Simulation summary

## B6AsSb5 [P3m1]
DFT-LDA results
elastic constant C33: 267.6 GPa
elastic constant C44: 83.72 GPa
Poisson's ratio (Hill average): 0.183
Vickers hardness (empirical estimate): 13.95 GPa
longitudinal speed of sound in a polycrystal: 6.237 km/s
transverse speed of sound in a polycrystal: 3.886 km/s

## YCuTi2O6 [Pmn2_1]
DFT (PBEsol) results
volume: 11 Å³/atom